First-principles data

| formula | space group | method | result |
|---|---|---|---|
| Zr8C3ON4 | R-3m | DFT (r2SCAN) | principal EFG component V$_{zz}$ at the C site -0.20 ×10²¹ V/m²; C-site field-gradient asymmetry parameter 0.67; principal EFG component V$_{zz}$ at the O site 0.72 ×10²¹ V/m²; O-site field-gradient asymmetry parameter 0.00; absolute value of the nuclear quadrupole coupling constant of oxygen 0.443 MHz; highest pure quadrupole resonance frequency of oxygen 0.133 MHz |
| La$_{2}$CrO$_{2}$Se$_{2}$ | P$\bar{1}$, #2 | DFT (r2SCAN) | principal EFG component V$_{zz}$ at the Se site -4.70 ×10²¹ V/m²; Se-site field-gradient asymmetry parameter 0.77 |
| AuInGeSe$_{3}$ | Cmcm, #63 | DFT (r2SCAN) | principal EFG component V$_{zz}$ at the In site 8.88 ×10²¹ V/m²; In-site field-gradient asymmetry parameter 0.07; absolute value of the nuclear quadrupole coupling constant of indium 166 MHz; highest pure quadrupole resonance frequency of indium 27.6 MHz; principal EFG component V$_{zz}$ at the Ge site 10.8 ×10²¹ V/m²; Ge-site field-gradient asymmetry parameter 0.32 |
| LaMg2InGa | I4mm | DFT (r2SCAN) | principal EFG component V$_{zz}$ at the La site 7.26 ×10²¹ V/m²; La-site field-gradient asymmetry parameter 0.00; absolute value of the nuclear quadrupole coupling constant of lanthanum 36.1 MHz; highest pure quadrupole resonance frequency of lanthanum 7.75 MHz; principal EFG component V$_{zz}$ at the Mg site -0.71 ×10²¹ V/m²; Mg-site field-gradient asymmetry parameter 0.25 |
| RbEuCl3 | Pnma | r2SCAN+rVV10 | principal EFG component V$_{zz}$ at the Rb site -1.75 ×10²¹ V/m²; Rb-site field-gradient asymmetry parameter 0.42; absolute value of the nuclear quadrupole coupling constant of rubidium 5.65 MHz; highest pure quadrupole resonance frequency of rubidium 2.91 MHz; principal EFG component V$_{zz}$ at the Eu site 1.36 ×10²¹ V/m²; Eu-site field-gradient asymmetry parameter 0.90 |
| Ti$_{3}$RhAl$_{2}$N | Fd$\bar{3}$m, #227 | DFT (r2SCAN) | principal EFG component V$_{zz}$ at the Ti site -1.81 ×10²¹ V/m²; Ti-site field-gradient asymmetry parameter 0.98; absolute value of the nuclear quadrupole coupling constant of titanium 10.8 MHz; highest pure quadrupole resonance frequency of titanium 2.08 MHz; principal EFG component V$_{zz}$ at the Rh site 3.87 ×10²¹ V/m²; Rh-site field-gradient asymmetry parameter 0.00 |
| Sc8CO3N3 | R-3m | DFT (r2SCAN) | principal EFG component V$_{zz}$ at the C site -0.09 ×10²¹ V/m²; C-site field-gradient asymmetry parameter 0.00; principal EFG component V$_{zz}$ at the O site -0.94 ×10²¹ V/m²; O-site field-gradient asymmetry parameter 0.96; absolute value of the nuclear quadrupole coupling constant of oxygen 0.584 MHz; highest pure quadrupole resonance frequency of oxygen 0.155 MHz |
| La$_{4}$IrTeS$_{2}$ | P2/m, #10 | r2SCAN+rVV10 | principal EFG component V$_{zz}$ at the Te site 2.51 ×10²¹ V/m²; Te-site field-gradient asymmetry parameter 0.55 |